crystal & space group & method & formation energy [eV/atom] \\
\hline
monoclinic CsLiSnO₃ & P2₁/m, No. 11 & DFT-r2SCAN & -1.9 \\
monoclinic Rb₂WF₇ & C2/c, No. 15 & r2SCAN+U & -3.0 \\
orthorhombic Ag₂CuIBr₂ & Cmc2₁, No. 36 & r2SCAN+rVV10 & -0.3 \\
monoclinic MnPd₈Zn₂ & C2/m, No. 12 & DFT-r2SCAN & -0.4 \\
hexagonal CaAu₂ & P6/mmm, No. 191 & DFT-r2SCAN & -0.7 \\
Ag3MgCl8 & C2/m & r2SCAN+rVV10 & -1.0 \\
tetragonal La₂Pd₃InGe₄ & P4̄m2, No. 115 & DFT-r2SCAN & -0.8 \\
rhombohedral Na₄Ce₃ThS₈ & R3̄m, No. 166 & DFT-r2SCAN & -2.0 \\
orthorhombic Cu₅Sn & Cmmm, No. 65 & DFT-r2SCAN & 0.1 \\
orthorhombic WO(P₂O₇) & Pnma, No. 62 & DFT-r2SCAN & -2.2 \\
orthorhombic Sr₂Pt₂Sb & Immm, No. 71 & r2SCAN+rVV10 & -1.0 \\
triclinic Cs₂Hg₃Ti₂S₈ & P1̄, No. 2 & r2SCAN+rVV10 & -1.0 \\
monoclinic MgPd₃P₂ & C2/m, No. 12 & DFT-r2SCAN & -0.6 \\
InGaSn & I4mm & DFT-r2SCAN & 0.1 \\
tetragonal HfIr₄Al₃ & P4/mmm, No. 123 & DFT-r2SCAN & -1.0 \\
tetragonal Fe₄PdPt₅ & P4/mmm, No. 123 & DFT-r2SCAN & -0.3 \\